Simulation summary

We ran vdW-DF-cx on tetragonal Al2InPo4Tl (I422, #97) and found that its elastic Debye temperature θ_D is 149.2 K.